ordered CuIn0.5Ga0.5O2 (Pnnm, No. 58), -1% biaxial strain in the (100) plane; BLYP; electron effective mass m*: 0.42 mₑ
HfNbNi2 (P4/mmm); DFT (PBEsol); mean magnitude of the group velocity on the Fermi surface: 3.135 10⁵ m/s
Cu1 W1 (P4/mmm, No. 123), -2% biaxial strain in the (001) plane; PET-OMAD-S (machine-learned potential); cell volume per atom: 13.4 Å³/atom
InGa3Te2Se2 (P3m1), -4.5% biaxial strain in the (0001) plane, other dimensions held; revPBE+D3(BJ) (remark: doubtful: the gap is so narrow that the bands may be crossed or inverted); calculated Eg^dir: 0.156 eV
Ga1 N6 Sc2 Y3 (Cm, No. 8); DFT (PBEsol); ⟨dNN⟩ (Ga site, 6-fold coordination): 2.273 angstrom
N2 Nb1 Rb1 (R-3m, No. 166); PBE0@PBE; calculated energy band gap: 2.46 eV
Fe2 Mn1 Ni5 Pt4 (Pmm2, No. 25), -1% biaxial strain in the (100) plane; SevenNet-l3i5 (machine-learned potential); total energy per atom referenced to zero strain: 1.556 meV atom⁻¹; mean in-plane stress (negative in compression): -1.998 GPa
ordered Sn0.5Ge0.5S0.25Se0.5Te0.25 (Pm, No. 6), at 3 GPa; rev-vdW-DF2; first-shell Se bond distance (max.): 2.798 angstrom; volume strain εV: -7.782 %